DFT results

Ge11Si5 (space group P1) was studied in DD-PBE0, where its calculated widest DOS gap near the Fermi level EF equals 0.758 eV and its calculated HOMO-LUMO energy gap ΔEHL equals 0.758 eV. BaSrSi (space group F-43m, No. 216) was studied in LDA, where its calculated widest DOS gap near the Fermi level EF equals 0.538 eV and its calculated HOMO-LUMO energy gap ΔEHL equals 0.538 eV.